Calculated properties

We ran PET-OMAD-S (machine-learned potential) on Pb₄SnS₅ in #71 (shear strain of +6.75% between the [100] and [001] directions) and found that its energy relative to the unstrained structure is 23.12 meV atom⁻¹ and its τ is 4.380 GPa.
When In₂NAs in #156 (-1.5% (0001) biaxial strain) is calculated with PET-OMat-S (machine-learned potential), the energy relative to the unstrained structure is 3.233 meV atom⁻¹ and the ⟨σ∥⟩ (tension positive) is -1.547 GPa.
When a two-dimensional (2D) nanosheet of Zr₂Se₃S (-1.5% in-plane biaxial strain) is calculated with DFT-PBEsol, the energy relative to the unstrained structure is 5.003 meV atom⁻¹ and the average in-plane stress (tensile positive) is -1.341 N/m.
When ScCu₂InO₄ in #12 (+3% (010) biaxial strain) is calculated with MACE-MPA-0 (machine-learned potential), the energy relative to the unstrained structure is 18.13 meV atom⁻¹ and the ⟨σ∥⟩ (tension positive) is 6.909 GPa.